First-principles data

Bi₁₆Sc₁₅TaO₄₈ (space group R3) by r²SCAN → ρ 7.51 g/cm³, formation energy with respect to competing phases 60 meV atom⁻¹, cohesive energy 5.52 eV/atom
Cu₂CdSiTeS₃ (space group Cm) by r2SCAN+rVV10 → ρ 4.90 g/cm³, formation energy with respect to competing phases 52 meV atom⁻¹, cohesive energy 3.76 eV/atom
Nb₄ZnGaC₂ (space group P-6m2) by r²SCAN → ρ 7.58 g/cm³, formation energy with respect to competing phases 45 meV atom⁻¹, cohesive energy 6.16 eV/atom, N(EF) 0.37 per eV per atom
Pd₉Si₂ (space group Pnma) by r²SCAN → ρ 10.52 g/cm³, formation energy with respect to competing phases -9 meV atom⁻¹, cohesive energy 4.65 eV/atom, N(EF) 0.42 per eV per atom [experiment: density = 10.65 g/cm³ (orthorhombic)]
Cu₂CdSnSe₂S₂ (space group C2) by r2SCAN+rVV10 → ρ 5.36 g/cm³, formation energy with respect to competing phases 18 meV atom⁻¹, cohesive energy 3.54 eV/atom
calcite-type InBO3 (space group R-3c) by r²SCAN → ρ 5.49 g/cm³, formation energy with respect to competing phases -90 meV atom⁻¹, cohesive energy 5.71 eV/atom
Ta14Al28C35O (space group R3), no spin by r²SCAN → ρ 7.11 g/cm³, cohesive energy 6.51 eV/atom, N(EF) 0.109 per eV per atom
La₆Cu₆O₁₇ (space group C2/m) by r2SCAN+rVV10 → ρ 6.10 g/cm³, formation energy with respect to competing phases 92 meV atom⁻¹, cohesive energy 5.68 eV/atom, N(EF) 0.14 per eV per atom
Rh₂Ge (space group Pnma) by r²SCAN → ρ 11.08 g/cm³, formation energy with respect to competing phases -38 meV atom⁻¹, cohesive energy 5.39 eV/atom, N(EF) 0.79 per eV per atom [experiment: density = 11.2 g/cm³ (PbCl2 type, X-ray)]
CaHo₂Te₂Se₂ (space group P2/m) by r2SCAN+rVV10 → ρ 6.17 g/cm³, formation energy with respect to competing phases 24 meV atom⁻¹
Si₃TeS₂ (space group P3m1) by rev-vdW-DF2 → ρ 3.73 g/cm³, formation energy with respect to competing phases 395 meV atom⁻¹
Sr4SeS3 (space group C2/m) by r2SCAN+rVV10 → ρ 3.90 g/cm³, formation energy with respect to competing phases 5 meV atom⁻¹, cohesive energy 4.92 eV/atom
Cu3AsS4 (space group I-42m) by r²SCAN → ρ 4.51 g/cm³, formation energy with respect to competing phases 22 meV atom⁻¹, cohesive energy 3.58 eV/atom [experiment: density = 4.4 g/cm³ (luzonite, specific gravity of mineral)]
Bi31OsO32Se16 (space group P4mm) by r²SCAN → ρ 9.44 g/cm³, formation energy with respect to competing phases 54 meV atom⁻¹, cohesive energy 3.61 eV/atom, N(EF) 0.00 per eV per atom
scheelite-type CaMoO4 (space group I41/a) by r²SCAN → ρ 4.28 g/cm³, formation energy with respect to competing phases -184 meV atom⁻¹, cohesive energy 5.92 eV/atom [experiment: density = 4.255 g/cm³ (tetragonal, X-ray density)]
Hf₈Ti₁₅RuO₄₈ (space group P1) by r²SCAN → ρ 6.05 g/cm³, formation energy with respect to competing phases 43 meV atom⁻¹, cohesive energy 7.02 eV/atom
monoclinic ZrO₂ (space group P2₁/c), NSP calculation by r²SCAN → ρ 5.78 g/cm³, cohesive energy 7.53 eV/atom [experiment: ZrO2 (P21/c): cohesive energy = 7.59 eV per atom (atomization enthalpy at 298 K, from measured heats, thermochemical cycle); ZrO2 (monoclinic, P21/c): density = 5.89 g/cm³ (298 K)]
YAl₂Ge₂ (space group P-3m1) by r²SCAN → ρ 4.62 g/cm³, formation energy with respect to competing phases -22 meV atom⁻¹, cohesive energy 4.30 eV/atom, N(EF) 0.29 per eV per atom
Ba₁₅CaO₄F₂₄ (space group Cm) by PBE0 → ρ 4.69 g/cm³, formation energy with respect to competing phases 37 meV atom⁻¹
BaPtSi₂ (space group Pmmn) by r²SCAN → ρ 7.15 g/cm³, formation energy with respect to competing phases 22 meV atom⁻¹, cohesive energy 5.06 eV/atom, N(EF) 0.36 per eV per atom
FeTaO₄ (space group I4₁md) by r²SCAN → ρ 7.51 g/cm³, formation energy with respect to competing phases 16 meV atom⁻¹, cohesive energy 6.49 eV/atom
GeSi2O6 (space group C2) by r²SCAN → ρ 3.22 g/cm³, formation energy with respect to competing phases 34 meV atom⁻¹, cohesive energy 5.92 eV/atom
Zr4C3N (space group R-3m) by r2SCAN+rVV10 → ρ 6.74 g/cm³, formation energy with respect to competing phases 8 meV atom⁻¹, cohesive energy 7.80 eV/atom, N(EF) 0.14 per eV per atom
ThNi₂Si₂ (space group I4/mmm) by r²SCAN → ρ 8.54 g/cm³, formation energy with respect to competing phases 14 meV atom⁻¹, cohesive energy 5.77 eV/atom, N(EF) 0.51 per eV per atom [experiment: density = 8.49 g/cm³ (ThCr2Si2 type, X-ray density, X-ray diffraction)]